Relaxed structures from a DFT study of Fe on Al's site at the perfect basal screw dislocation in AlN (P63mc)

They can include metastable forms and reference structures, such as a clean host or a free molecule. Learned potentials proposed many of the starting structures, and made any amorphous part.

The defect in the dipole's cell (Al287FeN288, charge +1, net moment 4 μB), relaxed in r2SCAN:
576
Lattice="16.2484 -14.9327 1.5532 16.1962 14.9327 -1.5536 0 0 12.4276" pbc="T T T"
N 22.73 7.171 -0.659
Al 10.134 7.763 -0.599
Al 20.935 7.774 -0.476
N 20.941 9.667 -0.457
Al 11.937 10.241 -0.454
N 20.945 4.702 -0.353
Al 11.945 5.284 -0.383
N 11.931 7.181 -0.437
N 17.332 7.179 -0.364
Al 15.536 7.767 -0.358
N 15.538 9.662 -0.363
Al 17.332 10.255 -0.358
N 15.544 4.688 -0.274
Al 17.333 5.285 -0.284
N 17.327 12.151 -0.291
Al 15.535 12.737 -0.27
N 11.929 2.193 -0.158
Al 20.89 2.827 -0.152
N 17.323 2.196 -0.104
Al 15.53 2.791 -0.122
N 15.558 -0.296 0.127
Al 17.342 0.297 0.109
N 20.957 -0.296 0.212
Al 11.957 0.292 0.164
N 3.774 2.203 0.179
Al 29.067 2.791 0.159
N 17.349 -2.783 0.296
Al 15.555 -2.194 0.271
N 25.404 2.167 0.258
N 11.961 -2.796 0.36
Al 20.949 -2.209 0.396
N 10.199 -0.305 0.354
Al 22.732 0.252 0.354
Al 10.176 -2.189 0.504
Al 7.443 2.793 0.516
N 10.162 -5.269 0.623
Al 22.756 -4.678 0.626
N 22.746 -2.77 0.601
N 7.441 4.69 0.58
Al 25.461 5.276 0.585
N 26.386 -5.267 0.928
Al 6.537 -4.668 0.931
N 9.216 7.177 0.939
Al 23.644 7.766 0.872
N 6.524 -2.772 0.96
Al 26.398 -2.202 1.041
N 23.665 4.68 0.968
Al 9.226 5.275 0.954
Fe 23.722 2.711 1.138
N 20.026 7.186 1.095
Al 12.84 7.765 1.123
N 12.842 9.66 1.107
Al 20.029 10.256 1.114
N 28.182 -2.795 1.189
Al 4.734 -2.196 1.17
N 26.406 -0.303 1.175
N 9.179 2.191 1.238
N 12.851 4.689 1.198
Al 20.02 5.301 1.197
N 14.635 7.178 1.196
Al 18.228 7.774 1.181
N 18.234 9.666 1.187
Al 14.636 10.249 1.19
Al 6.481 0.329 1.301
N 18.235 4.694 1.279
Al 14.641 5.281 1.263
N 14.633 12.145 1.267
Al 18.229 12.741 1.27
N 4.72 -0.299 1.369
N 31.778 -0.297 1.425
Al 28.178 0.281 1.375
N 14.628 2.196 1.447
N 19.988 2.194 1.404
Al 12.839 2.794 1.382
Al 18.204 2.797 1.431
Al 1.121 0.3 1.453
N 14.651 -12.741 1.658
Al 18.242 -12.134 1.691
N 12.872 -0.3 1.733
N 18.247 -0.299 1.689
Al 14.65 0.295 1.662
Al 20.024 0.3 1.716
N 28.136 2.186 1.69
N 18.255 -10.236 1.836
Al 14.667 -9.652 1.844
N 14.657 -2.788 1.84
Al 18.247 -2.199 1.844
Al 4.683 2.809 1.775
N 12.873 -10.249 1.905
Al 20.047 -9.64 1.925
N 14.655 -7.757 1.912
Al 18.251 -7.164 1.93
N 18.253 -5.268 1.923
Al 14.657 -4.682 1.917
N 20.041 -2.789 1.944
Al 12.864 -2.196 1.886
Al 9.222 0.278 1.9
N 6.437 2.18 1.936
Al 26.382 2.809 1.869
N 20.047 -7.746 2.016
Al 12.863 -7.164 1.982
N 12.863 -5.275 1.998
Al 20.048 -4.687 1.999
N 23.712 -0.312 1.993
N 9.237 -2.776 2.102
N 26.378 4.682 2.097
Al 6.505 5.272 2.123
N 9.241 -7.765 2.163
Al 23.669 -7.17 2.235
N 23.676 -5.262 2.205
Al 9.248 -4.674 2.193
Al 23.676 -2.216 2.175
N 22.728 7.159 2.45
N 7.455 -5.268 2.459
Al 25.473 -4.685 2.468
Al 7.455 -2.183 2.501
Al 22.716 5.263 2.549
Al 10.134 7.762 2.509
N 25.462 -2.778 2.554
N 10.158 4.687 2.554
Al 20.934 7.771 2.631
N 20.941 9.665 2.649
N 3.824 -2.783 2.724
N 7.501 -0.29 2.709
Al 25.437 0.256 2.742
N 20.926 4.696 2.748
Al 11.945 5.284 2.724
N 11.931 7.18 2.669
N 17.331 7.18 2.743
Al 15.535 7.768 2.749
N 15.538 9.663 2.743
Al 11.937 10.242 2.653
Al 17.331 10.255 2.749
Al 29.091 -2.201 2.77
N 22.602 2.133 2.792
Al 10.154 2.8 2.78
N 15.541 4.689 2.833
Al 17.329 5.287 2.824
N 17.327 12.151 2.815
Al 15.535 12.738 2.837
N 29.089 -0.301 2.915
N 11.929 2.193 2.95
Al 20.867 2.805 2.923
N 2.026 -0.294 2.981
Al 3.808 0.312 2.971
Al 30.873 0.292 2.995
N 17.314 2.195 3.005
Al 15.525 2.791 2.986
N 17.341 -12.734 3.22
Al 15.555 -12.142 3.229
N 15.554 -0.297 3.234
Al 17.336 0.296 3.216
N 20.93 -0.32 3.315
Al 11.957 0.292 3.27
N 3.774 2.203 3.286
Al 29.06 2.793 3.266
N 15.562 -10.245 3.382
Al 17.355 -9.648 3.397
N 17.347 -2.785 3.404
Al 15.554 -2.195 3.378
Al 22.692 0.278 3.421
N 25.356 2.185 3.362
N 20.956 -10.225 3.479
Al 11.974 -9.645 3.485
N 11.952 -7.755 3.542
N 17.35 -7.753 3.474
Al 15.556 -7.165 3.467
N 15.557 -5.271 3.471
Al 17.35 -4.682 3.469
N 11.961 -2.797 3.467
Al 20.943 -2.217 3.503
N 10.198 -0.305 3.461
Al 20.957 -7.168 3.588
N 20.961 -5.268 3.57
Al 11.958 -4.687 3.559
Al 10.175 -2.19 3.611
Al 7.443 2.792 3.623
Al 10.158 -7.166 3.703
N 10.161 -5.272 3.729
Al 22.755 -4.683 3.737
N 22.741 -2.78 3.712
N 7.441 4.689 3.687
Al 25.442 5.278 3.702
N 22.753 -7.758 3.763
N 26.387 -5.27 4.036
Al 6.536 -4.668 4.037
N 9.216 7.174 4.047
Al 23.642 7.766 3.978
N 6.524 -2.772 4.066
N 23.657 4.67 4.084
Al 9.227 5.273 4.061
Al 26.398 -2.199 4.151
Al 23.642 2.78 4.178
N 20.026 7.183 4.202
Al 12.84 7.765 4.23
N 12.843 9.659 4.213
Al 20.029 10.255 4.22
N 28.183 -2.794 4.297
Al 4.733 -2.196 4.277
N 26.411 -0.3 4.288
N 9.179 2.191 4.346
N 12.85 4.689 4.305
Al 20.018 5.294 4.303
N 14.636 7.177 4.303
Al 18.229 7.772 4.288
N 18.234 9.666 4.294
Al 14.637 10.249 4.297
Al 6.481 0.328 4.408
N 18.231 4.693 4.386
Al 14.641 5.281 4.371
N 14.635 12.145 4.374
Al 18.229 12.74 4.376
N 4.72 -0.299 4.476
N 31.778 -0.296 4.53
Al 28.179 0.285 4.485
N 19.982 2.191 4.511
Al 12.839 2.794 4.49
Al 18.203 2.795 4.538
Al 1.121 0.301 4.559
N 14.627 2.196 4.557
N 14.645 -12.739 4.762
Al 18.242 -12.134 4.798
N 12.871 -0.301 4.84
N 18.24 -0.301 4.796
Al 14.649 0.295 4.77
Al 20.016 0.298 4.817
N 28.134 2.189 4.798
N 18.255 -10.236 4.943
N 14.656 -2.788 4.947
Al 4.683 2.809 4.882
N 12.87 -10.248 5.01
Al 14.665 -9.652 4.951
Al 20.047 -9.641 5.033
N 14.654 -7.757 5.019
Al 18.251 -7.164 5.037
N 18.252 -5.269 5.031
Al 14.656 -4.683 5.024
Al 12.864 -2.196 4.993
Al 18.245 -2.2 4.952
Al 9.222 0.278 5.007
N 6.437 2.18 5.043
Al 26.369 2.803 4.966
N 20.046 -7.747 5.124
Al 12.862 -7.165 5.089
N 12.863 -5.275 5.105
Al 20.047 -4.688 5.107
N 20.038 -2.791 5.055
N 23.716 -0.304 5.078
N 9.237 -2.777 5.209
N 26.374 4.681 5.202
Al 6.505 5.272 5.23
N 9.238 -7.763 5.271
Al 23.67 -7.172 5.343
N 23.677 -5.266 5.312
Al 9.247 -4.675 5.299
Al 23.675 -2.205 5.277
N 7.454 -5.268 5.564
Al 25.472 -4.685 5.574
Al 7.455 -2.184 5.608
N 22.728 7.167 5.558
Al 10.135 7.761 5.615
N 25.461 -2.779 5.66
N 10.159 4.687 5.662
Al 22.723 5.273 5.65
Al 20.934 7.771 5.738
N 3.824 -2.783 5.83
N 7.501 -0.29 5.816
Al 11.946 5.283 5.832
N 11.932 7.18 5.777
N 20.94 9.665 5.756
Al 11.938 10.239 5.76
Al 29.093 -2.201 5.877
Al 25.443 0.262 5.856
N 22.647 2.164 5.855
Al 10.154 2.8 5.888
N 15.542 4.688 5.941
N 20.932 4.698 5.853
Al 17.33 5.286 5.932
N 17.332 7.18 5.851
Al 15.536 7.767 5.856
N 15.538 9.662 5.85
Al 17.332 10.254 5.856
N 17.328 12.15 5.922
Al 15.536 12.737 5.943
N 29.094 -0.303 6.021
Al 20.893 2.802 6.016
N 2.026 -0.294 6.087
Al 3.808 0.312 6.078
Al 30.876 0.293 6.101
N 11.93 2.193 6.058
N 17.316 2.195 6.116
Al 15.527 2.791 6.095
N 17.34 -12.734 6.326
Al 15.554 -12.142 6.334
N 15.554 -0.297 6.343
Al 17.336 0.296 6.324
N 20.938 -0.309 6.415
Al 11.957 0.292 6.378
N 3.773 2.202 6.392
Al 29.061 2.791 6.369
N 15.561 -10.245 6.488
Al 17.354 -9.648 6.503
N 17.346 -2.785 6.512
Al 15.553 -2.195 6.486
Al 22.698 0.308 6.49
N 25.394 2.183 6.498
N 20.956 -10.225 6.586
Al 11.969 -9.648 6.591
N 11.951 -7.755 6.649
N 17.35 -7.753 6.582
Al 15.556 -7.165 6.573
N 15.556 -5.271 6.578
Al 17.35 -4.682 6.576
N 11.961 -2.796 6.575
Al 20.948 -2.21 6.607
N 10.198 -0.305 6.568
Al 20.958 -7.168 6.695
N 20.962 -5.268 6.677
Al 11.958 -4.686 6.666
Al 10.175 -2.19 6.718
Al 7.443 2.792 6.731
Al 10.158 -7.164 6.809
N 10.161 -5.27 6.836
Al 22.755 -4.681 6.842
N 22.743 -2.778 6.816
N 7.441 4.689 6.795
Al 25.449 5.28 6.808
N 22.753 -7.76 6.871
N 26.388 -5.271 7.142
Al 6.536 -4.669 7.144
Al 23.644 7.77 7.084
N 6.524 -2.772 7.172
Al 23.672 2.789 7.249
N 23.665 4.679 7.19
Al 9.226 5.274 7.168
N 9.216 7.175 7.154
Al 26.402 -2.204 7.255
N 20.027 7.183 7.31
Al 12.841 7.764 7.337
N 12.844 9.657 7.321
Al 20.029 10.255 7.327
N 28.187 -2.799 7.403
Al 4.733 -2.196 7.383
N 26.423 -0.313 7.393
N 12.852 4.689 7.413
Al 20.024 5.292 7.407
N 14.637 7.176 7.411
Al 18.231 7.771 7.396
N 18.235 9.665 7.401
Al 14.638 10.247 7.404
Al 6.481 0.328 7.515
N 9.179 2.191 7.453
N 18.237 4.692 7.493
Al 14.643 5.28 7.479
N 14.637 12.143 7.481
Al 18.229 12.74 7.484
N 4.72 -0.3 7.583
N 31.78 -0.297 7.637
Al 28.187 0.282 7.59
N 20.002 2.195 7.618
Al 12.841 2.794 7.598
Al 18.218 2.795 7.643
Al 1.122 0.301 7.666
N 14.631 2.196 7.667
N 14.648 -12.739 7.868
Al 18.242 -12.134 7.904
N 12.873 -0.3 7.948
N 18.247 -0.299 7.902
Al 14.65 0.295 7.878
Al 20.025 0.301 7.92
N 28.152 2.185 7.908
N 18.255 -10.236 8.049
Al 4.682 2.809 7.989
N 12.87 -10.248 8.115
Al 14.665 -9.652 8.057
Al 20.047 -9.64 8.139
N 14.654 -7.757 8.126
Al 18.251 -7.163 8.144
N 18.254 -5.267 8.137
Al 14.656 -4.682 8.131
N 14.657 -2.787 8.055
Al 12.865 -2.196 8.1
Al 18.248 -2.198 8.057
Al 9.222 0.278 8.114
N 6.436 2.18 8.15
Al 26.389 2.802 8.058
N 20.047 -7.746 8.231
Al 12.862 -7.165 8.195
N 12.863 -5.274 8.212
Al 20.049 -4.685 8.213
N 20.041 -2.787 8.16
N 23.725 -0.297 8.178
N 9.238 -2.776 8.316
N 26.382 4.682 8.309
Al 6.505 5.272 8.337
N 9.24 -7.76 8.378
Al 23.67 -7.171 8.449
N 23.677 -5.265 8.419
Al 9.248 -4.673 8.405
Al 23.678 -2.2 8.375
N 7.455 -5.264 8.672
Al 25.472 -4.686 8.679
Al 7.455 -2.184 8.714
N 22.731 7.171 8.665
Al 10.134 7.762 8.723
N 25.461 -2.782 8.764
N 10.159 4.687 8.769
Al 22.729 5.279 8.75
Al 20.935 7.772 8.844
N 3.824 -2.783 8.937
N 7.501 -0.29 8.923
Al 25.454 0.262 8.942
Al 11.945 5.284 8.938
N 11.931 7.181 8.884
N 20.941 9.666 8.864
Al 11.938 10.238 8.867
Al 29.095 -2.204 8.983
N 22.661 2.165 8.98
Al 10.154 2.8 8.995
N 15.547 4.687 9.049
N 20.94 4.701 8.962
Al 17.336 5.283 9.039
N 17.333 7.178 8.959
Al 15.537 7.767 8.963
N 15.539 9.661 8.958
Al 17.332 10.255 8.963
N 17.328 12.15 9.029
N 29.098 -0.306 9.129
Al 20.911 2.807 9.125
Al 15.536 12.737 9.051
N 2.026 -0.294 9.195
Al 3.808 0.312 9.185
Al 30.879 0.292 9.208
N 11.929 2.193 9.164
N 17.333 2.196 9.226
Al 15.536 2.79 9.203
N 17.342 -12.734 9.433
Al 15.556 -12.142 9.44
N 15.56 -0.295 9.45
Al 17.344 0.296 9.431
N 20.944 -0.307 9.521
Al 11.957 0.292 9.485
N 3.774 2.203 9.499
Al 29.07 2.79 9.475
N 15.562 -10.245 9.594
Al 17.355 -9.647 9.61
N 17.35 -2.782 9.619
Al 15.555 -2.194 9.592
Al 22.704 0.308 9.589
N 25.418 2.187 9.6
N 20.956 -10.225 9.693
Al 11.975 -9.646 9.697
N 17.35 -7.752 9.688
Al 15.557 -7.165 9.68
N 15.558 -5.27 9.685
Al 17.351 -4.68 9.682
N 11.961 -2.795 9.681
Al 20.951 -2.207 9.711
N 10.199 -0.305 9.675
N 11.954 -7.754 9.756
Al 20.958 -7.166 9.802
N 20.964 -5.264 9.784
Al 11.96 -4.685 9.773
Al 10.176 -2.189 9.825
Al 7.443 2.793 9.837
Al 10.161 -7.162 9.914
N 10.162 -5.268 9.943
Al 22.757 -4.677 9.947
N 22.747 -2.771 9.92
N 7.441 4.689 9.901
Al 25.461 5.288 9.91
N 22.753 -7.758 9.978
Al 23.646 7.773 10.19
N 26.387 -5.269 10.25
Al 6.536 -4.667 10.251
N 6.524 -2.771 10.28
Al 23.731 2.815 10.31
N 23.676 4.688 10.293
Al 9.226 5.274 10.275
N 9.216 7.176 10.26
Al 26.402 -2.209 10.356
N 20.029 7.183 10.417
Al 12.841 7.764 10.444
N 12.843 9.659 10.429
Al 20.029 10.257 10.434
N 28.187 -2.799 10.509
Al 4.733 -2.195 10.49
N 26.421 -0.317 10.49
N 12.852 4.689 10.519
Al 20.028 5.295 10.512
N 14.636 7.177 10.517
Al 18.231 7.772 10.502
N 18.235 9.666 10.508
Al 14.638 10.248 10.511
Al 6.481 0.328 10.622
N 9.178 2.191 10.559
N 18.245 4.689 10.602
Al 14.642 5.281 10.584
N 14.635 12.144 10.589
Al 18.229 12.741 10.591
N 4.72 -0.299 10.69
N 31.78 -0.297 10.746
Al 28.188 0.277 10.694
N 20.042 2.196 10.744
Al 12.841 2.794 10.703
Al 1.122 0.301 10.774
N 14.63 2.196 10.77
Al 18.231 2.792 10.756
N 14.654 -12.741 10.977
Al 18.242 -12.134 11.011
N 18.257 -0.294 11.011
Al 14.651 0.296 10.984
Al 20.04 0.297 11.033
N 28.159 2.18 11.016
N 12.873 -0.3 11.054
Al 4.682 2.809 11.096
Al 26.407 2.8 11.144
N 12.873 -10.25 11.223
N 18.255 -10.236 11.156
Al 14.667 -9.652 11.164
Al 20.047 -9.64 11.246
N 14.655 -7.757 11.233
N 18.255 -5.266 11.244
Al 14.657 -4.682 11.238
N 14.657 -2.787 11.161
Al 12.865 -2.195 11.207
Al 18.25 -2.196 11.164
Al 9.222 0.278 11.221
N 20.047 -7.745 11.337
Al 12.864 -7.164 11.302
Al 18.252 -7.163 11.25
N 12.864 -5.274 11.319
Al 20.05 -4.683 11.32
N 20.045 -2.781 11.268
N 23.709 -0.278 11.304
N 6.436 2.18 11.256
N 9.238 -2.775 11.423
N 26.384 4.674 11.414
Al 6.505 5.273 11.444
N 9.244 -7.757 11.485
N 23.677 -5.262 11.525
Al 9.249 -4.672 11.513
Al 23.674 -2.199 11.482
Al 23.67 -7.17 11.556
N 7.455 -5.263 11.779
Al 25.471 -4.682 11.787
Al 7.455 -2.184 11.822
N 25.458 -2.772 11.87
N 10.158 4.687 11.875
Al 22.732 5.281 11.852
N 3.824 -2.782 12.044
N 7.501 -0.29 12.03
Al 25.453 0.238 12.034
Al 29.093 -2.204 12.091
Al 10.154 2.801 12.101
N 29.092 -0.306 12.238
N 22.714 2.186 12.157
N 2.026 -0.294 12.302
Al 3.808 0.312 12.292
Al 30.876 0.291 12.316
N 17.342 -12.734 12.541
Al 15.557 -12.143 12.549
N 15.562 -10.245 12.702
Al 17.355 -9.647 12.717
N 20.956 -10.225 12.799
Al 11.979 -9.646 12.805
N 17.351 -7.752 12.795
Al 15.557 -7.165 12.787
N 15.558 -5.27 12.792
Al 17.351 -4.68 12.789
N 11.954 -7.756 12.863
Al 20.958 -7.166 12.908
N 20.964 -5.265 12.89
Al 11.96 -4.685 12.88
Al 10.161 -7.161 13.023
N 22.753 -7.758 13.084
